one B atom on free-standing monolayer H-phase MoS2 with the closest cross-face pair of S vacancies, TS geometry for crossing the membrane
functional: HSE06-D3(BJ) on r2SCAN+rVV10 geometries
remark: bonds of the sheet break open
net magnetic moment: 1 μ_B
largest absolute site moment pointing against the main moment, in its PAW sphere: 0.11 μ_B
maximum local moment magnitude, PAW-sphere integrated: 0.46 μ_B
calculated Γ-point band gap (79-atom sheet supercell): 0.85 eV

As vacancy close to the interface between Al2O3 and the As-terminated In0.5Ga0.5As(001) surface, 1.1 Å into the In0.5Ga0.5As from interface 1, the upper As-terminated (001) face of In0.5Ga0.5As against Al2O3, at a site bonded to 1 Al + 1 Ga + 1 In
functional: DFT-HSE06
remark: one site in one model
total spin moment in charge state +2: 1 μ_B
shortest Ga-In internuclear distance across the vacancy with the defect in charge state +2: 4.57 Å
maximum on-site spin moment from Hirshfeld partitioning, on In, charge state +2: 0.42 μ_B

V_O+NH near the interface of amorphous HfO2 on amorphous Al2O3, within non-crystalline Al2O3, 0.1 Å from interface no. 1
functional: DFT-HSE06
remark: one site in one model; its depth differs with its charge
total spin moment in charge state +2: 0.00 μ_B

V_N+H near the h-BN/1L-MoS2 interface, 1.8 Å into the h-BN from interface 1
functional: HSE06+D3(BJ)
remark: one site in one model; its depth differs with its charge
total spin moment in charge state +1: 1 μ_B
shortest bond length of the H atom, to B, charge state +1: 1.224 Å
Q(H) from IAO analysis, charge state +1: 0.03 e
maximum on-site spin moment from Hirshfeld partitioning, on B, charge state +1: 0.27 μ_B

C-for-Si substitution in the near-interface region of SiO2 on polar-oriented 4H-SiC, 0.9 Å into the amorphous SiO2 from interface 2, the C face, (000-1), of 4H-SiC against SiO2, at a site bonded to 1 C + 3 O
functional: DFT-HSE06
remark: one site in one model
total spin moment in charge state -1: 1 μ_B
shortest bond length of the C atom, to O, charge state -1: 1.340 Å
Q(C) from IAO analysis, charge state -1: 0.34 e
maximum on-site spin moment from Hirshfeld partitioning, on C, charge state -1: 0.41 μ_B

Si vacancy containing 4 H atoms close to the interface between Si4O5N2 and the underlying Si(001), 1.0 Å on the silicon side of interface no. 1
functional: DFT-HSE06
remark: one site in one model
total spin moment in charge state 0: 0.00 μ_B

an N vacancy with added F near the interface of h-BN on monolayer WSe2, 1.9 Å into the h-BN from interface 1
functional: HSE06+D3(BJ)
remark: one site in one model; its depth differs with its charge
total spin moment in charge state 0: 0.00 μ_B
shortest bond length of the F atom, to B, charge state 0: 1.347 Å
Q(F) from IAO analysis, charge state 0: -0.35 e

one nitrogen atom on suspended monolayer 1H-WS2 with a single top-side sulfur vacancy, TS geometry for crossing the membrane
functional: rev-vdW-DF2 on r2SCAN+rVV10 geometries
remark: a lower path may be missing
net magnetic moment: 1 μ_B

H_i near the interfaces of the HfO2/SiO2/Si(001) stack, d = 2.0 Å on the amorphous HfO2 side of interface 3 (second SiO2/HfO2 interface), 1-fold O-bonded in the +1 state, 2-fold Hf-bonded in the -1 state
functional: DFT-HSE06
remark: one site in one model
total spin moment in charge state +1: 0.00 μ_B
shortest bond length of the H atom, to O, charge state +1: 0.998 Å
Q(H) from IAO analysis, charge state +1: 0.36 e

O interstitial (O_i) near the interface, o-Hf0.5Zr0.5O2(100) on a-SiO2, 4.8 Å inside a-SiO2 from interface 1, Si coordination number 2 (q = 0) and 2 (q = -2)
functional: DFT-HSE06
remark: one site in one model; the defect moves or rebonds away from this site; its depth differs with its charge
total spin moment in charge state -1: 1 μ_B
shortest bond length of the O atom, to Si, charge state -1: 1.597 Å
Q(O) from IAO analysis, charge state -1: -0.92 e
maximum on-site spin moment from Hirshfeld partitioning, on O, charge state -1: 0.69 μ_B

missing W atom near the interface between an amorphous HfO2 overlayer and monolayer WSe2, 3.2 Å into monolayer WSe2 from interface 2, site bonded to 6 Se
functional: HSE06+D3(BJ)
remark: one site in one model; the carrier is trapped on other atoms nearby
total spin moment in charge state -1: 1 μ_B
d(Se–Se), shortest across the vacancy in the -1 charge state: 3.18 Å
maximum on-site spin moment from Hirshfeld partitioning, on W, charge state -1: 0.35 μ_B

near-interface N vacancy with incorporated F in the Si3N4/Si(001) stack, within non-crystalline Si3N4, 2.1 Å from interface no. 1
functional: DFT-HSE06
remark: one site in one model
total spin moment in charge state -2: 0.00 μ_B
shortest bond length of the F atom, to Si, charge state -2: 1.614 Å
Q(F) from IAO analysis, charge state -2: -0.53 e

extra O atom at an interstitial site near the amorphous HfO2/amorphous In3GaZn2O8 interface, 4.3 Å from interface 2 inside amorphous In3GaZn2O8, coordinated by 1 In + 2 O in the +2 charge state and by 3 In + 1 Zn in the -2 state
functional: DFT-HSE06
remark: one site in one model
total spin moment in charge state -2: 0.00 μ_B
shortest bond length of the O atom, to In, charge state -2: 2.072 Å
Q(O) from IAO analysis, charge state -2: -0.95 e

near-interface Ga dangling bond (N3 backbonds) + NH2, SiO2 on polar Al0.25Ga0.75N, 0.6 Å inside Al0.25Ga0.75N from interface 1, where its (0001) metal face meets SiO2
functional: DFT-HSE06
remark: one site in one model; its depth differs with its charge
total spin moment in charge state +1: 1 μ_B
maximum on-site spin moment from Hirshfeld partitioning, on N, charge state +1: 0.71 μ_B

extra Zn atom at an interstitial site near the amorphous Al2O3/amorphous InGa3Zn2O8 interface, 1.6 Å into the amorphous Al2O3 from interface 2, bonded to 4 O at charge +2
functional: DFT-HSE06
remark: one site in one model
total spin moment in charge state +2: 0.00 μ_B
shortest bond length of the Zn atom, to O, charge state +2: 1.997 Å
Q(Zn) from IAO analysis, charge state +2: 1.56 e

•N≡Ga3 dangling bond with an added H, near the interface of Si3N4 on GaN(1-100), 1.1 Å from interface 2 on the GaN side
functional: DFT-HSE06
remark: one site in one model
total spin moment in charge state 0: 0.00 μ_B